We ran r²SCAN on interstitial H near the interface of SiO2 on 4H-SiC(1-100) (1.8 Å into the amorphous SiO2 from interface 1, bonded to 1 O at charge +1, bonded to 1 O at charge -1, Fermi level at the VBM of 4H-SiC, against H2 molecules) (remark: one site in one model; the H stays a proton, with its electrons on the stack's own atoms; not checked against measurements) and found that its formation energy (charge 0) is 0.44 eV and its formation energy (charge -1) is 1.68 eV. When the aqueous 1:1 reaction between [Ge(OH)6]²⁻ and neutral H4SiO4 yielding [Ge(H2SiO4)(OH)4]²⁻ with loss of 2 H2O (ligand, in any protonation state: silicate) is calculated with ωB97M-V/SMD//B3LYP-D4 with no outer waters (remark: not checked against measurements, and ωB97M-V/SMD's mean absolute error on binding constants is 8.1 log units), the log10 of the equilibrium constant at 25 °C is 6.4 and the standard Gibbs energy of reaction at 25 °C is -36.5 kJ/mol. We ran B3LYP-D4/C-PCM on the second intermediate in the aqueous cleavage of the Si-O bond of Si(OSiH3)(OH)2-OSiH3 (a cluster model of SiO2) by water (helped by H2PO4⁻) (3 further explicit waters, etchant at 1 mol/L, associative path; at this point: adduct) and found that its Si-O distance (bond to the leaving group) is 1.777 Å. When a C-site vacancy next to a Si-on-C antisite defect (V_{C}–Si_{C}) in 4H-silicon carbide (4H polytype, charge +1, spin 1/2, on the quasi-cubic site of C and the quasi-cubic site of C, about C1 symmetry, nucleus: Si with 4 Si at 2.16 to 2.21 Å, part of the defect, 3.5 Å from the atom with the most spin) is calculated with HSE06 (remark: the isotropic part lacks core polarization), the isotropic ²⁹Si hyperfine coupling a is -3.48 MHz and the axial ²⁹Si hyperfine coupling b (A∥ = a + 2b) is -4.33 MHz. We ran detailed balance with unit sticking on rev-vdW-DF2 on atomic Cl adsorbed on Rh(111) (remark: this method missed its lab check on binding energies) and found that its log10 of the desorption rate constant in s⁻¹ (200 °C) is -23.4, its log10 of the desorption rate constant in s⁻¹ (300 °C) is -16.8 and its log10 of the desorption rate constant in s⁻¹ (400 °C) is -12.2. When an unsupported (110) film with a thickness of 0.75 nm, made of cobalt disilicide (space group No. 225) (thickness: 4 atomic layers, top-side adsorbate: ordered Cl at 5 atoms/nm², temperature: 300 K, transport direction: [001]) is calculated with PBEsol on rescaled r²SCAN geometries (remark: not checked against measurements), the ballistic conductance per width is 3.66 G₀/nm, the ballistic conductance per cross-sectional area is 0.377 ×10¹⁵ S/m², the ratio to the bulk's ballistic conductance per area is 0.468, the ratio to the bulk's conductivity (at the same constant relaxation time) is 0.134 and the ratio to the clean film's ballistic conductance (along the same crystal direction) is 0.561. When a 5-atom Ir cluster on α-cristobalite SiO2(101) with 4.9 Si-CH3 per nm² (lowest heaped or upright form) is calculated with r²SCAN+rVV10, the shortest Ir-Ir distance within the cluster is 2.42 Å, the shortest distance to a surface H atom is 1.73 Å, the net Bader charge on the cluster is -0.01 e, the net Hirshfeld spin moment on the cluster is 1.0 μB and the adhesion energy against the free cluster frozen in this shape (positive if bound) is 2.61 eV. We ran TASK on r²SCAN geometries on GaN in the P63mc structure containing 6.1×10²⁰ oxygen impurities per cubic centimeter on 1.39% of the nitrogen lattice positions (periodically repeated neutral dopants, lattice constants fixed at the undoped r2SCAN values, no SOC) (remark: the same calculation in HSE06 missed its lab check) and found that its optical effective mass along c (undoped host with as many electrons in rigid bands) is 0.333 m_e and its optical effective mass perpendicular to c (undoped host with as many electrons in rigid bands) is 0.379 m_e. We ran optB88-vdW//r²SCAN+rVV10 on the reaction MoCl5 → MoCl4* + Cl* at a full inhibitor layer of p-toluidine (bound by toluidine → C7H8N* + ½ H2; 2.0 per nm²) on clean (110) facet of Mo (1.54 nm² supercell) (remark: not checked against measurements; the inhibitors move aside, over an unknown barrier) and found that its reaction energy (from the separated reactants to the adsorbed products) is -2.51 eV. When an O atom (bonded to 4 Al at 1.85 to 1.93 Å; 5.6 Å into the amorphous Al2O3 from the interface) in a stack of Al2O3 on arsenic-terminated (001) In0.5Ga0.5As is calculated with HSE06 (remark: one small model of the interface; the alloy is an ordered stand-in), the intrinsic-atomic-orbital (IAO) charge of O (ground state) is -0.88 e. When Al(C2H5)2(CH3) adsorbed on Al-terminated Al3Ti(110) is calculated with rev-vdW-DF2 (remark: this method missed its lab check; some starts fell apart, so it may be short-lived), the adsorption energy (negative if bound) is -1.09 eV and the formation energy (against Al(s), CH4(g) and H2(g)) is 2.52 eV. When the gas-phase reaction ZrH → Zr + H is calculated with CCSD(T)//PBE0-D3(BJ) (remark: not checked against measurements; spin-orbit coupling is treated only roughly; a ground state's spin is unsure), the bond dissociation enthalpy at 298 K is 232.4 kJ/mol. When an In atom (bonded to 5 O; 2.62 Å from the defect) at interstitial H (charge +1; as a hydroxyl; nearest metals Ga at 2.4 Å, In at 2.6 Å, Zn at 2.8 Å, Ga at 3.2 Å and Zn at 3.3 Å) in a-InGaZnO4 at a low density of 4.75 g/cm³ is calculated with LAK on r²SCAN geometries (remark: such values missed their lab check, which had only other elements; a learned potential made the glass), the quadrupole coupling C_Q of ¹¹⁵In is 196 MHz. We ran r²SCAN on an O atom (bonded to 3 In and 1 Ga; 2.89 Å from the defect) at an O vacancy holding one H (charge +1; as H on metal; the missing O was bonded to 3 In; nearest metals In at 2.0 Å, In at 2.2 Å, In at 2.5 Å, Ga at 3.4 Å and In at 3.4 Å) in amorphous indium gallium oxide with an atomic In:Ga ratio of 1:1 (remark: such values missed their lab check; a learned potential made the glass) and found that its quadrupole coupling C_Q of ¹⁷O is 0.72 MHz and its field-gradient asymmetry η is 0.26. We ran r²SCAN on r²SCAN+rVV10 geometries on a C atom (bonded to 3 H and F) of intact adsorbed CH3F on uncovered (0001) face of ruthenium (at a coverage of 0.99/nm²) and found that its Bader charge of C (ground state) is 0.44 e, its Bader charge of C (with the core hole, counting its charge) is -0.60 e and its adsorbate's gain of Bader electrons with the core hole (which overstates the charge transfer) is 0.47. When the gas-phase dissociation WF4Cl2 → WF4Cl + Cl is calculated with B2GP-PLYP-D3(BJ)//ωB97X-D3(BJ) (remark: not checked against measurements), the bond dissociation energy at 0 K is 3.00 eV.